formula	space group	theory	remark	result
rhombohedral PbSc3(BO3)4	R32	HSE06	-	computed min. direct gap 0.96 eV
Ca2CoO4	P21/c	r2SCAN+U	-	average net Bader charge per Ca atom 1.60 e; average net Bader charge per Co atom 1.68 e; average net Bader charge per O atom -1.22 e
monoclinic Ba2P7Cl	P21/m	r²SCAN	-	r2SCAN gap without SOC 1.62 eV
monoclinic Tl2WF7	Cc	r2SCAN+U	-	energy above hull (E_hull) 0.0 meV atom⁻¹; ρ_calc 7.18 g cm⁻³
tetragonal CaScZrIr2	I-4m2	r²SCAN	-	unscreened Drude plasma energy 3.75 eV; minimum unscreened ħω_p over polarizations 3.03 eV; lowest-energy plasmon 10.81 eV; solar absorptance of an opaque sample 50 %; fraction of daylight transmitted by a 10-nm-thick film 27 %; hyperbolic spectral bandwidth Δ(ħω) 0.00 eV
cubic CoGaCr4S8	F-43m	r²SCAN	-	V/N 17.6 A^3/atom
orthorhombic Ba2PtS3	Immm	r2SCAN+rVV10	-	400–700 nm absorption cross section per volume of a sphere in water in the small-particle limit 11 μm²/μm³; 700–1350 nm absorption cross section per volume of a sphere in water in the small-particle limit 8.0 μm²/μm³
triclinic Sn3Bi8	P-1	r2SCAN+rVV10	-	D(EF) 0.46 per eV per atom
tetragonal CaPd2Zn9	I41/amd	r²SCAN	metallic, and in good metals electrons carry most of the heat	ratio of bulk modulus to shear modulus 4.53; longitudinal acoustic velocity 4.09 km/s; transverse sound velocity 1.69 km/s; average sound speed v_avg 1.91 km/s; θD 227 K; minimum phonon thermal conductivity 0.66 W m⁻¹ K⁻¹
tetragonal Ca2LaInN	P4/mmm	r2SCAN+rVV10	-	perceptual lightness L* 67; a* value -1; CIE 1976 b* coordinate -3; CIELAB chroma 3
monoclinic ZnGaAl	C2/m	r²SCAN	-	mean Bader basin volume V_Bader of Zn 16.7 Å^3; mean Bader basin volume V_Bader of Ga 19.2 Å^3; mean Bader basin volume V_Bader of Al 13.0 Å^3
tetragonal thorium diantimonide	P4/nmm	r2SCAN+rVV10	-	Fermi-level density of states g(EF) in the presence of SOC 0.35 per eV per atom
monoclinic Ca2RuSi2	C2/m	r²SCAN	-	D(EF) 0.46 per eV per atom
triclinic C10H20CdN10O10	P-1	r2SCAN+rVV10	-	stiffness coefficient c45 -0.6 GPa; stiffness coefficient c46 -1.2 GPa; stiffness coefficient c56 0.5 GPa
rhombohedral CaPbBi2O6	R3	r²SCAN	-	r2SCAN gap without SOC 2.60 eV
trigonal CaRuF6	P312	r²SCAN	-	V/N 14.5 A^3/atom
orthorhombic Sr3Rh4Sb4	Immm	r²SCAN	-	n(Rh 4d) per atom summed over filled states 8.6; mean energy of the filled rhodium 4d states measured from the Fermi level -2.27 eV; n(Sb 5s) per atom summed over filled states 1.6; mean energy of the filled antimony 5s states measured from the Fermi level -9.96 eV; n(Sb 5p) per atom summed over filled states 3.7; mean energy of the filled antimony 5p states measured from the Fermi level -3.33 eV
tetragonal TaNb2Rh	P42/mmc	r²SCAN	-	D(EF) 0.49 per eV per atom
trigonal molybdenum trichloride	P-31c	r2SCAN+U+rVV10	-	Néel temperature TN 50 K; magnetic ordering temperature in the mean-field approximation 104 K; paramagnetic Curie–Weiss temperature -100 K; spin wave (SW) bandwidth WSW 18 meV; maximum spin wave speed c_max 7.1 km/s; lowest magnon propagation speed 1.6 km/s
cubic Ra2CmTaO6	Fm-3m	r²SCAN	-	dNN(Ta–O) 2.00 Å; closest curium–oxygen separation 2.33 Å; dNN(Ra–O) 3.07 Å
monoclinic PbVO2(PO4)	P21/c	r²SCAN	-	ratio of bulk modulus to shear modulus 2.45; longitudinal acoustic velocity 4.70 km/s; transverse sound velocity 2.42 km/s; average sound speed v_avg 2.71 km/s; θD 344 K; minimum phonon thermal conductivity 0.96 W m⁻¹ K⁻¹
orthorhombic Ba2YInS5	Cmc21	r2SCAN+rVV10	-	me* 0.35 mₑ
hexagonal YFe3Si2	P6/mmm	r²SCAN	-	D(EF) 0.20 per eV per atom
monoclinic Ba2SrGe12O27	C2	r2SCAN+SOC	-	energy separation of the spin-split valence bands 0.00 meV; conduction-electron spin splitting 0.00 meV
tetragonal Tb5Au2Bi	I4/mcm	r²SCAN	-	V/N 27.1 A^3/atom
orthorhombic silica	Pna21	r²SCAN	-	mean Bader basin volume V_Bader of Si 2.7 Å^3; mean Bader basin volume V_Bader of O 19.1 Å^3
triclinic C24H20N2O6	P-1	r2SCAN+rVV10	-	electron effective mass for density of states calculations 14 mₑ; NC (300 K) 1.3e+21 per cm³; energy difference between the first and second conduction bands 0.84 eV; mh* 15 mₑ; density of states effective mass of holes 11 mₑ; effective valence band density of states (300 K) 9.1e+20 per cm³
BeAlH5	C2/c	r²SCAN	-	E_form -0.06 eV per atom
Ti2MnCoIr2Al2	P-4m2	r²SCAN	-	Ti magnetic moment -0.16 μB; Mn magnetic moment 3.47 μB; Co magnetic moment -1.58 μB
orthorhombic La2GeSe	Pmmn	r2SCAN+rVV10	-	free-carrier plasma frequency 1.11 eV; RMS Fermi velocity 3.19 ×10⁵ m/s; ρ0λ product 135 ×10⁻¹⁶ Ω m²; smallest intraband plasma frequency 0.94 eV; largest principal plasma frequency 1.33 eV; ρ × λ (best axis) 95.3 ×10⁻¹⁶ Ω m²
Au6Zn7	R-3m	r²SCAN	-	interband part of Im ε(ω) at a photon energy of 0.5 eV 67; interband part of Im ε(ω) at a photon energy of 0.75 eV 53; interband part of Im ε(ω) at a photon energy of 1 eV 43; interband part of Im ε(ω) at a photon energy of 1.25 eV 47; interband part of Im ε(ω) at a photon energy of 1.5 eV 46; interband part of Im ε(ω) at a photon energy of 2 eV 28
orthorhombic YCuAu	Cmcm	r²SCAN	-	n(Y 4d) per atom summed over filled states 2.2; mean energy of the filled yttrium 4d states measured from the Fermi level -2.60 eV; n(Cu 3d) per atom summed over filled states 9.7; mean energy of the filled copper 3d states measured from the Fermi level -3.24 eV; n(Au 5d) per atom summed over filled states 9.6; mean energy of the filled gold 5d states measured from the Fermi level -4.77 eV